We ran rVV10 on monoclinic VSeBr in P2_1/m, monoclinic (at 6 GPa) (remark: doubtful: it relaxed to a cell whose proportions differ from the given one's by over 8%) and found that its largest single-site spin moment (m_max) is 0.093 μB.
When hexagonal HfCoP in P-62m, hexagonal is calculated with MACE-MPA-0 (machine-learned potential), the C44 is 126.2 GPa, the Poisson's ratio νH in the Hill approximation is 0.313, the longitudinal sound speed in the polycrystalline material is 5.654 km/s, the transverse wave speed cT in a polycrystalline solid is 2.947 km/s and the ΘD (elastic) is 411.4 K.
We ran DFT-r2SCAN on tetragonal Co2Ni4In2BC in I4/mmm, tetragonal (on the lattice of Ir2Ni4In2BC) and found that its lowest q = 0 optical phonon frequency ν_opt (minus sign if imaginary) is 78.59 1/cm.
We ran r2SCAN+rVV10 on tetragonal PdNi2Zn3 in P4/mmm, tetragonal and found that its average volume per atom is 12.2 Å³/atom.
When tetragonal CoNi2Ga in P4/mmm, tetragonal is calculated with DFT-PBEsol, the lowest q = 0 optical phonon frequency ν_opt (minus sign if imaginary) is 163.9 1/cm.
When cubic MgScIrSn in F-43m, cubic is calculated with MS0, the effective mass of electrons is 0.27 m₀.
When tetragonal germanium dioxide in I-4, tetragonal is calculated with DFT-r2SCAN, the heat of formation is -1.73 eV per atom. As measured, GeO2 (phase not stated) has a formation enthalpy of -538 kJ/mol (298 K).
We ran DFT (LDA) on TiSi2C3 in P3m1 and found that its average volume per atom is 11.0 Å³/atom.
We ran DFT-PBEsol on orthorhombic Pb3CdTe4 in Cmmm, orthorhombic and found that its cell parameter a is 8.937 Å, its lattice parameter b is 12.66 Å, its lattice constant c is 4.488 Å, its ρ is 8.137 g/cm3 and its average distance from each atom to its closest neighbor is 3.118 Å.
We ran HISS+SOC on BaMgOPo in P63mc (+3% biaxial strain in the (0001) plane, other dimensions held) and found that its calculated smallest valence-to-conduction band gap at the same k-point is 2.006 eV, its ΔE vs. the undeformed cell is 15.54 meV atom⁻¹ and its avg. in-plane stress (+ = tension) is 2.722 GPa.
When rhombohedral Cs2RbMg3H9 in R-3m, rhombohedral is calculated with DFT-PBEsol, the heat of formation is -0.28 eV per atom.
When CaLa2HfO6 in R3 is calculated with DFT-r2SCAN, the lowest q = 0 optical phonon frequency ν_opt (minus sign if imaginary) is 106.1 1/cm, the ε∞ (isotropic average) is 4.157, the directionally averaged long-wavelength refractive index is 2.039 and the extraordinary minus ordinary refractive index is -0.064.